According to HSE06, Br4I2ReTl2 in C2/m has a theoretical direct band gap of 2.41 eV.
According to r2SCAN+U, BaFeSi4O10 in P4/ncc has a hole effective mass mh* in the (001) plane of 42 m₀.